A self-trapped hole in RhSbAs [P21/c] was studied in r²SCAN (remark: no self-trapped carrier was found), where its trapping energy equals 0.00 eV.
Within r²SCAN, the PX-phase PbTiO3(100) surface (Pb (out of PbO) termination above O, O, O (out of PbO) and PbTi) is found to have a tensile surface stress averaged over directions of 0.5 N/m.